| formula | system | method | remark | Bader charge of the Al atom [e] | total Bader charge of the ligands [e] | outward displacement of the Al atom [Å] | length of the Al atom's shortest bond to the surface [Å] | number of the Al atom's remaining bonds to the surface |
|---|---|---|---|---|---|---|---|---|
| amorphous-phase Al₂O₃, θ(F) = 7.2 nm⁻² | top Al atom (originally bonded to 2 O and 2 F) carrying 2 hfac (the surface has 2 F fewer), 1.11 nm^2 surface supercell | r²SCAN+rVV10 | a state may be metastable; crowded by its periodic images; one patch of a glass that a learned potential made; the surface is metastable, as it has a lower form | 2.62 | -1.79 | 0.60 | 1.83 | 3 |